Computed values

When a surface Ni atom (bonded to 4 Si, and to Cl of the adsorbate; 0.3 Å above the adsorbate-free surface's top heavy atom; one of 2 alike) beside reacted SnCl4 (split into Cl2Sn (on Ni and Si) and 2 × Cl (on Si)) on bare (010) surface of NiSi (space group Pnma, b < a and b < c) (areal coverage of 0.89 per square nanometer) is calculated with PBEsol ΔSCF on r²SCAN+rVV10 geometries (remark: its lab check passed, but had no case like this; the thin slab distorts; the surface is metastable, as it has a lower form; other products may be lower), the Ni 2p3/2 binding energy shift relative to the substrate peak is -0.88 eV.

When the etch step (*Si)CF3 + F2(g) → *SiF + CF4(g) (F2 breaking the last C-Si back bond; once the site has reacted with 2 F2; C in place of the reacting Si atom) on Si(100)-(2×1):F with one F per dimer atom (simulation box with 1.18 nm² in-plane area) is calculated with r²SCAN+rVV10 (remark: may include the relief of strain in an etched pit), the interatomic distance between the newly bonded Si and F atoms in the product is 1.61 Å.